Computed values

Q: What does PW91 give for RuOs (C2/m) (remark: doubtful: it includes the strain energy of another functional's geometry)?
A: The energy of mixing from Os and Ru in the P63/mmc structure is -7.453 meV/atom.

Task: estimate the r2SCAN result for RuOs3 (Imm2, No. 44) (remark: doubtful: it includes the strain energy of another functional's geometry).
Answer: energy of mixing from Os and Ru in the P63/mmc structure -8.670 meV/atom